First-principles data

W₃Mo₃Al₂ in R32, no. 155; DFT-r2SCAN; shortest W–Mo distance 2.48 Å; shortest Mo–Al distance 2.77 Å
MnSb₃ in Im-3, no. 204; r2SCAN+rVV10; DOS at the Fermi level 0.41 per eV per atom
YScRh4 in F-43m; DFT-r2SCAN; bulk modulus 177 GPa
CeAcBeN₃ in P2₁/m, no. 11; DFT-r2SCAN; splitting of the top two valence bands 0.00 eV